We ran r²SCAN on N on O's site in amorphous InGaZnO4 (cooled at 270 K/ps) (mean over sites) (remark: a learned potential made the glass; not checked against measurements, and a related check on crystals missed; the RPA puts such levels lower in energy) and found that its (+1/-1) charge transition level below the CBM is 0.67 eV.